{"formula": "galaxite (manganese aluminum oxide)", "xc": "r2SCAN", "theoretical smallest direct gap [eV]": 3.087}
{"formula": "rhombohedral ScInGa2O6", "sg": "R3", "xc": "HSE06", "theoretical smallest direct gap [eV]": 4.315}
{"formula": "rhombohedral CdZnTeSe", "sg": "R3m", "xc": "HSE06@PBE", "theoretical smallest direct gap [eV]": 1.543}
{"formula": "hexagonal WMoTe4", "sg": "P-6m2", "case": "+1.5% biaxial strain in the (0001) plane, other dimensions held", "xc": "LDA+SOC", "theoretical smallest direct gap [eV]": 0.540}